Simulation summary

A hafnium-for-yttrium substitution adjacent to a missing oxygen atom in cubic Y2O3 (charge 0, spin 1/2, on the Y site with 6 O at a mean 2.28 Å, about C1 symmetry, nucleus: O with 4 Y at 2.22 to 2.29 Å, 4.28 Å from the atom with the most spin) was studied in PBEsol on HSE06 geometries, where its isotropic ¹⁷O hyperfine coupling a equals -10.9 MHz, its axial ¹⁷O hyperfine coupling b (A∥ = a + 2b) equals -2.47 MHz, its quadrupole coupling eQVzz/h of ¹⁷O equals -0.74 MHz and its net spin on the atom (in its Voronoi cell) equals 0.048 electrons.
Within DD-PBE0 on HSE06 geometries, a platinum-for-hafnium substitution in ordered Hf0.5Zr0.5O2 (space group Pc) (polar orthorhombic phase, Hf and Zr in alternate (001) planes, charge -3, spin 1/2, about C1 symmetry, nucleus: O with 1 Hf at 1.99 Å, 1 Zr at 2.07 Å and 1 Pt at 2.26 Å, 2.26 Å from the atom with the most spin) (remark: this charge is never the stable one) is found to have an isotropic ¹⁷O hyperfine coupling a of -93.1 MHz, an axial ¹⁷O hyperfine coupling b (A∥ = a + 2b) of -21.4 MHz, a quadrupole coupling eQVzz/h of ¹⁷O of -3.62 MHz and a net spin on the atom (in its Voronoi cell) of 0.135 electrons.
Within HSE06, an yttrium-for-titanium substitution in anatase (TiO2) (charge 0, spin 1/2, about C2v symmetry, nucleus: O with 2 Ti at 2.14 Å and 1 Y at 2.33 Å, with the most spin) (remark: a lower, rearranged state exists) is found to have an isotropic ¹⁷O hyperfine coupling a of -48.4 MHz, an axial ¹⁷O hyperfine coupling b (A∥ = a + 2b) of -131 MHz, a quadrupole coupling eQVzz/h of ¹⁷O of -14.7 MHz, a field-gradient asymmetry η of 0.31, a net spin on the atom (in its Voronoi cell) of 0.897 electrons and a net s spin on the atom (in its PAW sphere) of 0.013 electrons.
A nickel-for-hafnium substitution in tetragonal HfSiO4 (space group I4_1/amd) (charge -2, spin 1, about C2v symmetry, nucleus: O with 1 Si at 1.61 Å, 1 Ni at 2.07 Å and 1 Hf at 2.18 Å, 2.07 Å from the atom with the most spin, mean of 2 alike) was studied in HSE06, where its isotropic ¹⁷O hyperfine coupling a equals -23.5 MHz, its axial ¹⁷O hyperfine coupling b (A∥ = a + 2b) equals -3.24 MHz, its quadrupole coupling eQVzz/h of ¹⁷O equals 3.16 MHz, its field-gradient asymmetry η equals 0.73, its net spin on the atom (in its Voronoi cell) equals 0.028 electrons and its net s spin on the atom (in its PAW sphere) equals 0.005 electrons.
A lithium-for-magnesium substitution adjacent to a sodium-for-magnesium substitution in rocksalt MgO (charge 0, spin 1, about C2v symmetry, nucleus: O with 4 Mg at 2.03 to 2.15 Å and 1 Na at 2.27 Å, with the most spin, mean of 2 alike) was studied in r²SCAN on HSE06 geometries (remark: HSE06, which gave the structure, may spread the hole too far; in a test radical the isotropic part was over 25% off the all-electron value), where its isotropic ¹⁷O hyperfine coupling a equals -30.7 MHz and its axial ¹⁷O hyperfine coupling b (A∥ = a + 2b) equals -41.8 MHz.
Within DD-PBE0 on HSE06 geometries, a mercury-for-tin substitution in cassiterite (SnO2) (charge -1, spin 1/2, about C2h symmetry, nucleus: O with 2 Sn at 2.03 Å and 1 Hg at 2.14 Å, 2.14 Å from the atom with the most spin, mean of 2 alike) is found to have an isotropic ¹⁷O hyperfine coupling a of -72.2 MHz, an axial ¹⁷O hyperfine coupling b (A∥ = a + 2b) of -25.8 MHz, a quadrupole coupling eQVzz/h of ¹⁷O of 7.99 MHz and a net spin on the atom (in its Voronoi cell) of 0.154 electrons.
Within r²SCAN on HSE06 geometries, a vanadium-for-lanthanum substitution in hexagonal La2O3 (charge +1, spin 1/2, about Cs symmetry, nucleus: O with 1 V at 1.83 Å and 3 La at 2.41 Å, 1.83 Å from the atom with the most spin) (remark: in a test radical the isotropic part was over 25% off the all-electron value) is found to have an isotropic ¹⁷O hyperfine coupling a of -3.60 MHz and an axial ¹⁷O hyperfine coupling b (A∥ = a + 2b) of -9.02 MHz.
A carbon-for-oxygen substitution adjacent to a hafnium-for-zirconium substitution in m-ZrO2 (charge +3, spin 1/2, on the O site with 3 Zr at a mean 2.09 Å, about C1 symmetry, nucleus: O with 4 Zr at 2.10 to 2.32 Å, 4.22 Å from the atom with the most spin) was studied in DD-PBE0 on HSE06 geometries, where its isotropic ¹⁷O hyperfine coupling a equals -6.91 MHz, its axial ¹⁷O hyperfine coupling b (A∥ = a + 2b) equals -2.21 MHz, its quadrupole coupling eQVzz/h of ¹⁷O equals 0.71 MHz and its net spin on the atom (in its Voronoi cell) equals 0.015 electrons.
Within HSE06, a magnesium-for-silicon substitution adjacent to a sulfur-for-oxygen substitution in low quartz (SiO2) (charge +1, spin 1/2, about C1 symmetry, nucleus: O with 1 S at 1.59 Å and 1 Si at 1.72 Å, 1.59 Å from the atom with the most spin) (remark: this charge is never the stable one) is found to have an isotropic ¹⁷O hyperfine coupling a of -16.6 MHz, an axial ¹⁷O hyperfine coupling b (A∥ = a + 2b) of -24.1 MHz, a quadrupole coupling eQVzz/h of ¹⁷O of -10.3 MHz, a field-gradient asymmetry η of 0.06, a net spin on the atom (in its Voronoi cell) of 0.131 electrons and a net s spin on the atom (in its PAW sphere) of 0.003 electrons.
A nitrogen-for-oxygen substitution adjacent to a missing aluminum atom in theta-Al2O3 (space group C2/m) (charge +3, spin 1/2, on the Al site with 4 O at a mean 1.77 Å and the O site with 3 Al at a mean 1.83 Å, about Cs symmetry, nucleus: O with 3 Al at 1.78 to 1.86 Å, 3.75 Å from the atom with the most spin) was studied in r²SCAN on HSE06 geometries (remark: in a test radical the isotropic part was over 25% off the all-electron value), where its isotropic ¹⁷O hyperfine coupling a equals -7.33 MHz and its axial ¹⁷O hyperfine coupling b (A∥ = a + 2b) equals -1.96 MHz.
A fluorine-for-oxygen substitution adjacent to a silicon-for-germanium substitution in alpha-quartz GeO2 (charge 0, spin 1/2, about C1 symmetry, nucleus: O with 2 Ge at 1.74 to 1.78 Å, 1.78 Å from the atom with the most spin) was studied in PBEsol on HSE06 geometries (remark: this charge is never the stable one), where its isotropic ¹⁷O hyperfine coupling a equals -58.4 MHz, its axial ¹⁷O hyperfine coupling b (A∥ = a + 2b) equals -20.5 MHz, its quadrupole coupling eQVzz/h of ¹⁷O equals -6.59 MHz and its net spin on the atom (in its Voronoi cell) equals 0.126 electrons.
Within r²SCAN on HSE06 geometries, Ga on In's site next to Zn on In's site in bixbyite In2O3 (space group Ia-3) (charge 0, spin 1/2, on the In site with 6 O at a mean 2.18 Å and the In site with 6 O at a mean 2.19 Å, about C1 symmetry, nucleus: O with 1 Ga at 2.12 Å and 2 In at 2.21 to 2.31 Å, with the most spin) (remark: a lower, rearranged state exists; in a test radical the isotropic part was over 25% off the all-electron value) is found to have an isotropic ¹⁷O hyperfine coupling a of -91.1 MHz and an axial ¹⁷O hyperfine coupling b (A∥ = a + 2b) of -111 MHz.
Within r²SCAN on HSE06 geometries, a tin-for-gallium substitution adjacent to a zinc-for-gallium substitution in β-Ga2O3 (space group C2/m) (charge +1, spin 1/2, on the Ga site with 4 O at a mean 1.84 Å and the Ga site with 6 O at a mean 2.00 Å, about Cs symmetry, nucleus: O with 2 Ga at 1.80 to 1.88 Å and 1 Zn at 1.87 Å, 2.99 Å from the atom with the most spin, mean of 2 alike) (remark: in a test radical the isotropic part was over 25% off the all-electron value) is found to have an isotropic ¹⁷O hyperfine coupling a of -5.28 MHz and an axial ¹⁷O hyperfine coupling b (A∥ = a + 2b) of -7.28 MHz.
Within HSE06, an osmium-for-hafnium substitution in monoclinic HfO2 (space group P2_1/c) (charge -3, spin 1/2, about C1 symmetry, nucleus: O with 1 Os at 1.97 Å and 2 Hf at 1.98 to 2.10 Å, 1.97 Å from the atom with the most spin) (remark: this charge is never the stable one) is found to have an isotropic ¹⁷O hyperfine coupling a of -3.02 MHz, an axial ¹⁷O hyperfine coupling b (A∥ = a + 2b) of -10.3 MHz, a quadrupole coupling eQVzz/h of ¹⁷O of -2.29 MHz, a field-gradient asymmetry η of 0.48, a net spin on the atom (in its Voronoi cell) of 0.071 electrons and a net s spin on the atom (in its PAW sphere) of 0.001 electrons.
P on Si's site next to a vacancy of Zr in ZrSiO4 (space group I41/amd) (charge 0, spin 1/2, about C1 symmetry, nucleus: O with 1 Si at 1.70 Å and 1 Zr at 2.38 Å, with the most spin) was studied in DD-PBE0 on HSE06 geometries (remark: this charge is never the stable one), where its isotropic ¹⁷O hyperfine coupling a equals -40.9 MHz, its axial ¹⁷O hyperfine coupling b (A∥ = a + 2b) equals -132 MHz, its quadrupole coupling eQVzz/h of ¹⁷O equals -15.0 MHz and its net spin on the atom (in its Voronoi cell) equals 0.897 electrons.
A lithium-for-zinc substitution adjacent to a missing oxygen atom in zincite (ZnO) (charge 0, spin 1/2, about Cs symmetry, nucleus: O with 4 Zn at 1.95 to 1.99 Å, 1.95 Å from the atom with the most spin, mean of 2 alike) was studied in PBEsol on HSE06 geometries (remark: this charge is never the stable one), where its isotropic ¹⁷O hyperfine coupling a equals -18.3 MHz, its axial ¹⁷O hyperfine coupling b (A∥ = a + 2b) equals -3.31 MHz, its quadrupole coupling eQVzz/h of ¹⁷O equals -0.93 MHz and its net spin on the atom (in its Voronoi cell) equals 0.024 electrons.